DFT results

HSE06 hybrid DFT gives Ca₄SnSBr₂ (space group Cccm) a computed energy gap of 0.69 eV. r2SCAN meta-GGA predicts that Ba₃Sm₄O₉ (space group R3) has a ρ of 6.58 g/cm^3 and an energy above the convex hull of competing phases of 41 meV per atom. HSE06 with spin-orbit coupling gives RbAuTe (space group P6₃/mmc) a computed energy gap of 0.00 eV. r2SCAN meta-GGA gives CsTmO₂ (space group P6₃/mmc) a formation energy per atom of -2.95 eV/atom.